Simulation summary

| Compound | Symmetry | System | Theory | Net spin on the atom (in its Voronoi cell) [electrons] | Net s spin on the atom (in its PAW sphere) [electrons] | Net p spin on the atom (in its PAW sphere) [electrons] | Net d spin on the atom (in its PAW sphere) [electrons] |
|---|---|---|---|---|---|---|---|
| diamond cubic Si | Fd-3m | Zn on Si's site next to interstitial Fe, charge 0, spin 2, about Cs symmetry, nucleus: Si with 3 Si at 2.34 to 2.35 Å, 1 Zn at 2.43 Å and 1 Fe at 2.74 Å, 2.74 Å from the atom with the most spin | HSE | 0.039 | 0.006 | 0.013 | 0.001 |